Calculated properties

We ran optB88-vdW on In3Al3P2Sb4 in P3m1 and found that its volume is 29.7 Å³/atom.
We ran SevenNet-0 (machine-learned potential) on SrSnCl6 in Fm-3m and found that its K0 is 19 GPa.
When VInCaF₆ in P312 (-0.75% uniaxial strain along [0001]) is calculated with HSEsol, the largest local magnetic moment (spin contribution) is 1.645 Bohr magnetons, the strain energy per atom is 0.065 meV per atom and the uniaxial stress σ (positive in tension) is -0.149 GPa.
When AlAg₂LaMg in I4̄m2 is calculated with r2SCAN meta-GGA (remark: without LO-TO splitting), the highest Γ-point phonon frequency is 259 cm-1.